First-principles data

* TS2 (Ga–N bond cleavage, GaN model cluster Ga(OH)F(H2O)-NHGa(OH)2(H2O), aqueous F⁻ etchant), 3 further explicit waters, etchant at 1 mol/L, a path on which the metal first binds the new group; at this point: Ga-N breaks: ωB97M-V/SMD//B3LYP-D4 Wiberg bond index of the Ga–N bond to the leaving group 0.11, IAO net charge q(Ga) of the central atom 1.41 e, IAO atomic charge on the departing N atom -0.99 e